{"formula": "Al₄TiY", "sg": "F-43m, cubic", "xc": "DFT-r2SCAN", "mean Y Bader volume [Å³]": 15.9, "mean Ti Bader volume [Å³]": 15.3, "mean Al Bader volume [Å³]": 19.5}
{"formula": "La₇GeBi₂N₂", "sg": "I4/mmm, tetragonal", "xc": "r²SCAN+rVV10", "mean La Bader volume [Å³]": 24.3, "mean Ge Bader volume [Å³]": 35.3, "mean Bi Bader volume [Å³]": 49.8, "mean N Bader volume [Å³]": 14.1}
{"formula": "ZnLiKP₂O₇", "sg": "Pmc2₁, orthorhombic", "xc": "DFT-r2SCAN", "mean K Bader volume [Å³]": 21.9, "mean Li Bader volume [Å³]": 3.0, "mean Zn Bader volume [Å³]": 10.8, "mean P Bader volume [Å³]": 2.9, "mean O Bader volume [Å³]": 17.0}
{"formula": "ordered TaW₀.₅Mo₀.₅", "sg": "P4/mmm, tetragonal", "xc": "DFT-r2SCAN", "mean Ta Bader volume [Å³]": 15.1, "mean W Bader volume [Å³]": 19.1, "mean Mo Bader volume [Å³]": 17.6}
{"formula": "PuCe₂K₂S₆", "sg": "C2/m, monoclinic", "xc": "r²SCAN+rVV10", "mean K Bader volume [Å³]": 22.1, "mean Ce Bader volume [Å³]": 19.5, "mean Pu Bader volume [Å³]": 20.4, "mean S Bader volume [Å³]": 35.0}
{"formula": "CrNiMg₆O₈", "sg": "P4/mmm, tetragonal", "xc": "r²SCAN+U", "mean Mg Bader volume [Å³]": 4.5, "mean Ni Bader volume [Å³]": 8.6, "mean Cr Bader volume [Å³]": 9.2, "mean O Bader volume [Å³]": 13.3}
{"formula": "In₂Ir₂La₅", "sg": "Cmce, orthorhombic", "xc": "DFT-r2SCAN", "mean La Bader volume [Å³]": 24.9, "mean Ir Bader volume [Å³]": 29.9, "mean In Bader volume [Å³]": 41.1}
{"formula": "In₂Mg₂Sr", "sg": "P4/nmm, tetragonal", "xc": "DFT-r2SCAN", "mean Sr Bader volume [Å³]": 22.8, "mean Mg Bader volume [Å³]": 10.2, "mean In Bader volume [Å³]": 48.6}
{"formula": "InZn₂RhSc₄", "sg": "R-3m, rhombohedral", "xc": "DFT-r2SCAN", "mean Sc Bader volume [Å³]": 11.9, "mean Rh Bader volume [Å³]": 29.4, "mean Zn Bader volume [Å³]": 22.5, "mean In Bader volume [Å³]": 29.6}
{"formula": "Ca2Ga3Al5", "sg": "P-4m2", "xc": "DFT-r2SCAN", "mean Ca Bader volume [Å³]": 14.9, "mean Ga Bader volume [Å³]": 25.9, "mean Al Bader volume [Å³]": 19.1}
{"formula": "Al₅Zr₃", "sg": "Cmcm, orthorhombic", "xc": "DFT-r2SCAN", "mean Zr Bader volume [Å³]": 17.0, "mean Al Bader volume [Å³]": 19.1}
{"formula": "GaMn₆CrN₂", "sg": "P4/mmm, tetragonal", "xc": "DFT-r2SCAN", "mean Cr Bader volume [Å³]": 15.3, "mean Mn Bader volume [Å³]": 12.1, "mean Ga Bader volume [Å³]": 18.4, "mean N Bader volume [Å³]": 9.7}
{"formula": "ordered Mg₁.₅Zn₂.₅Ag", "sg": "P-1, triclinic", "xc": "DFT-r2SCAN", "mean Mg Bader volume [Å³]": 6.8, "mean Ag Bader volume [Å³]": 27.7, "mean Zn Bader volume [Å³]": 18.2}
{"formula": "CoTaSi", "sg": "P2₁/m, monoclinic", "xc": "DFT-r2SCAN", "mean Ta Bader volume [Å³]": 13.4, "mean Co Bader volume [Å³]": 12.1, "mean Si Bader volume [Å³]": 13.7}
{"formula": "SrTi4(PO4)6", "sg": "R-3", "xc": "DFT-r2SCAN", "mean Sr Bader volume [Å³]": 17.9, "mean Ti Bader volume [Å³]": 6.8, "mean P Bader volume [Å³]": 2.7, "mean O Bader volume [Å³]": 15.6}
{"formula": "IrFe₃Ta₂", "sg": "P6₃/mmc, hexagonal", "xc": "DFT-r2SCAN", "mean Ta Bader volume [Å³]": 14.7, "mean Fe Bader volume [Å³]": 11.8, "mean Ir Bader volume [Å³]": 19.6}
{"formula": "In₅Co₂Nb₄", "sg": "P2/m, monoclinic", "xc": "DFT-r2SCAN", "mean Nb Bader volume [Å³]": 16.5, "mean Co Bader volume [Å³]": 14.1, "mean In Bader volume [Å³]": 22.1}
{"formula": "Rh₅Sc₂Si₃", "sg": "Cmc2₁, orthorhombic", "xc": "DFT-r2SCAN", "mean Sc Bader volume [Å³]": 10.1, "mean Rh Bader volume [Å³]": 18.3, "mean Si Bader volume [Å³]": 11.9}
{"formula": "Ba2Pd3P3", "sg": "Immm", "xc": "DFT-r2SCAN", "mean Ba Bader volume [Å³]": 23.8, "mean Pd Bader volume [Å³]": 19.8, "mean P Bader volume [Å³]": 19.8}
{"formula": "ZnRu2O6", "sg": "P42/mnm", "xc": "DFT-r2SCAN", "mean Zn Bader volume [Å³]": 8.4, "mean Ru Bader volume [Å³]": 9.8, "mean O Bader volume [Å³]": 11.3}
{"formula": "SnMgPr", "sg": "Pnma, orthorhombic", "xc": "DFT-r2SCAN", "mean Pr Bader volume [Å³]": 25.6, "mean Mg Bader volume [Å³]": 8.8, "mean Sn Bader volume [Å³]": 48.0}
{"formula": "Ce2PaO4Se", "sg": "P4/mmm", "xc": "r²SCAN+U", "mean Ce Bader volume [Å³]": 19.1, "mean Pa Bader volume [Å³]": 16.5, "mean O Bader volume [Å³]": 12.7, "mean Se Bader volume [Å³]": 34.3}
{"formula": "K2AgNbS4", "sg": "Fddd", "xc": "r²SCAN+rVV10", "mean K Bader volume [Å³]": 22.2, "mean Ag Bader volume [Å³]": 22.1, "mean Nb Bader volume [Å³]": 13.8, "mean S Bader volume [Å³]": 33.8}
{"formula": "UPa₃N₇", "sg": "Cmcm, orthorhombic", "xc": "DFT-r2SCAN", "mean Pa Bader volume [Å³]": 16.3, "mean U Bader volume [Å³]": 15.4, "mean N Bader volume [Å³]": 13.1}